DFT results

orthorhombic TaI2Cl2 (space group Immm), Br substituting for Cl, chemical potentials set by the host's decomposition products by r²SCAN+rVV10 with HSE06 band edges (remark: further charges may be stable) -> formation energy with Fermi level in mid gap 0.01 eV